First-principles data

* amorphous InGaZnO4 (cooled at 3 K/ps), 10 non-hydroxyl O atoms (those within 4 Å of the defect) at interstitial H (charge -1; as a hydroxyl; nearest metals Ga at 2.5 Å, Zn at 2.5 Å, In at 2.6 Å, In at 2.6 Å and Zn at 3.3 Å): DFT-r2SCAN (remark: not checked against measurements; a learned potential made the glass; it may ionize in a larger cell; metals trap two of the electrons, and in HSE06 such forms are almost never as stable as charge +1; without the cell's charged background, about 0.2 eV higher per unit of positive charge) mean initial-state O 1s binding-energy shift (relative to the same atoms without the defect) -0.08 eV